First-principles data

Task: estimate the DFT (LDA) result for the (1 1 0) surface of Ir2ZnAl (Fm-3m) (6.3 Å film) (remark: doubtful: it includes the strain energy of another functional's geometry).
Answer: surface energy per unit area 2.48 J/m2

Q: What does DFT-HSE06 give for the (1 1 0) surface of Au4Al (I4/m) (10.2 Å film)?
A: The WF is 5.09 eV.

Q: What does r²SCAN+D3(BJ)+SOC give for the (1 1 0) surface of Ti3Zn2Ga (P4/mmm) (4.0 Å film)?
A: The calculated band-gap energy is 0.00 eV.

Q: What does v2-sregTM give for neutral molybdenum on the hafnium site in HfTiMoCo (F-43m) (32-atom cell) (remark: doubtful)?
A: The mean density of states in a window of roughly ±0.4 eV centred on EF is 0.747 states/eV per atom.